DFT-PBEsol run on MgPt2Ga [P63/mmc], neutral C interstitial (C_i), vs. pure elements, 32 atoms/cell finished: defect formation enthalpy ΔHf = 2.5 eV
DFT-PBEsol run on Fe3Co2Pd [P4/mmm] finished: minimum optical phonon frequency ω_min at the Γ point (imaginary modes negative) = 99.33 cm-1
DD-r2SCANH run on NaO2Br [P21/c], neutral O vacancy (4-fold site), 32-atom cell finished: calculated largest Eg near the Fermi energy = 5.034 eV, calculated gap between the highest occupied and lowest unoccupied levels = 5.034 eV
DFT-HSE06 run on La2RuAlO6 [R-3], (11-20) surface, 5.5 Å film finished: largest local spin magnetic moment μ_spin = 1.869 μB
PET-OMat-S (machine-learned potential) run on Zr3Nb3Sn2Pb [P-62m] finished: formation energy = -0.2 eV atom⁻¹
r2SCAN+SOC run on Ca3Sn [P63/mmc], (10-11) surface, 8.2 Å film finished: density of states N(E) averaged over approximately EF ± 0.2 eV = 0.911 states/eV per atom
DFT-HSE06 run on Z phase (NbCrN), B substituting for N (BN), 1 out of 8 finished: ΔE_sub = 2.2 eV
DFT-HSE06 run on La6GeTe3S2 [C2/m] (remark: doubtful: it includes the strain energy of another functional's geometry) finished: formation energy = -1.9 eV atom⁻¹
DFT-PBEsol run on Mg2Hg2Te3Se [Pm] finished: directionally averaged hole effective mass (harmonic mean) = 0.395 m₀, G_VRH = 13.32 GPa, Young's modulus E in the Hill approximation = 36.02 GPa, maximum zone-centre vibrational frequency of the computational cell = 275.9 cm-1, mixing energy relative to MgHgTe2 and MgHgSe2 in the Pmn21 structure = -12.69 meV per atom, Poisson's ratio (Voigt–Reuss–Hill average) = 0.352
r2SCAN+D3(BJ)-ATM run on Ta2W9Mo [P-3m1], (10-10) facet, d_slab = 11.6 Å finished: surface energy σ = 4.0 J/m2
DFT-r2SCAN run on FeTi2Si2 [C2/m], Sb substituting for Si (SbSi) (next to 3 Fe, 1 Si and 5 Ti), 1 out of 12 (remark: doubtful: the average over energy may be far from the value at the Fermi level itself, and can even change the other way) finished: density of states N(E) averaged over approximately EF ± 0.4 eV = 0.607 states/eV per atom
MACE-MPA-0 (machine-learned potential) run on Mg2ZnBN3 [I4/mmm] finished: formation energy = -0.6 eV atom⁻¹
DD-r2SCANH run on BaMgSiS4 [P21/m], Sb substituting for Mg (SbMg), 1 out of 4 finished: calculated gap between the highest occupied and lowest unoccupied levels = 2.190 eV, total spin moment ms of the cell = 1 μB, largest local spin magnetic moment μ_spin = 0.367 μB
DFT-PBEsol run on HfTiSSe3, vanadium substituting for Ti in a sheet, 1 out of 6 (remark: doubtful: the moment doesn't fit the electron count, so bands are partly filled on this k-mesh) finished: total spin moment ms of the cell = 1.363 μB, largest local spin magnetic moment μ_spin = 1.106 μB
DFT-HSE06 run on KHg2AlS4 [I222] finished: mean atomic volume = 27 Å³/atom
DFT-HSE06 run on La2Cu3GaGe4 [P-4m2] finished: density of states N(E) averaged over approximately EF ± 0.4 eV = 0.196 states/eV per atom
DFT-HSE06 run on CdZn3STe3 [Pm], neutral Te monovacancy (VTe) (site 2 of 3), 32-atom simulation cell finished: calculated largest Eg near the Fermi energy = 1.988 eV, calculated gap between the highest occupied and lowest unoccupied levels = 1.988 eV
DFT-PBEsol run on Ti6In2O [P-3m1] finished: mean atomic volume = 16 Å³/atom
DFT-r2SCAN run on NbW2Mo [Immm], (010) surface, 6.7 Å film finished: work function φ = 4.7 eV
DFT (LDA) run on Al2PSb [Pmc21], (110) facet, d_slab = 10.6 Å (remark: doubtful: it includes the strain energy of another functional's geometry) finished: surface energy σ = 0.7 J/m2
SCAN+rVV10 run on ScPtAgZn [F-43m], (110) facet, d_slab = 11.3 Å (remark: doubtful: it includes the strain energy of another functional's geometry) finished: surface energy σ = 1.4 J/m2
DFT-PBEsol run on VIr2 [I41/amd], (101) facet, d_slab = 3.7 Å finished: calculated Eg = 0.0 eV
DFT-PBEsol run on paramelaconite (Cu4O3), Br substituting for O (BrO) (site 1 of 2), 1 out of 12 (remark: doubtful: it relaxed to a cell whose proportions differ from the given one's by over 8%) finished: density of states N(E) averaged over approximately EF ± 0.4 eV = 0.485 states/eV per atom, spin polarisation near the Fermi level = -2.49 %, total spin moment ms of the cell = 0.890 μB, largest local spin magnetic moment μ_spin = 0.267 μB
MACE-MPA-0 (machine-learned potential) run on CsKSeF6 [P312], neutral Li interstitial (Li_i), vs. pure elements, 27 atoms/cell finished: defect formation enthalpy ΔHf = -0.5 eV